First-principles data

An ordered alloy with Ag on 1 of 16 W sites in W (Im-3m) (neutral W15Ag cell of symmetry Pm-3m, in tension along [100], other stresses relaxed) was studied in r2SCAN, where its strain energy (at 1% tensile strain) equals 1.8 meV/atom, its strain energy (at 2.5% tensile strain) equals 10.8 meV/atom, its strain energy (at 5% tensile strain) equals 40.0 meV/atom, its strain energy (at 7.5% tensile strain) equals 82.8 meV/atom, its strain energy (at 10% tensile strain) equals 133.9 meV/atom and its strain energy (at 12.5% tensile strain) equals 187.7 meV/atom.